intermetallic TaMnCoAl [F-43m], under 3 GPa pressure by mTASK -> calculated smallest direct gap 0.736 eV
SrPbCdO2ICl [Cm], cell parameters taken from CaPbCdO2ICl by HSE06 -> calculated smallest direct gap 3.987 eV